- LaFe10Si2 (Immm): r2SCAN μ_0M 1.64 T, spin polarization at the Fermi level -41 %
- Co3Si (No. 221): r2SCAN+SOC Co orbital moment for magnetization along the a axis 0.051 Bohr magnetons
- C5H2F2N2O3 (No. 14): HSE06 computed band gap 3.03 eV
- NaCo2(SeO4)2(OH)·H2O (No. 8): r2SCAN+U average net Bader charge per Na atom 0.91 e, average net Bader charge per Co atom 1.47 e, average net Bader charge per H atom 0.65 e, average net Bader charge per Se atom 2.97 e, average net Bader charge per O atom -1.17 e